With a fit to the RPA's screening (on r2SCAN's bands), we obtain for Zr2NaN3 in Immm, No. 71 a screening parameter of 1.41 Å⁻¹.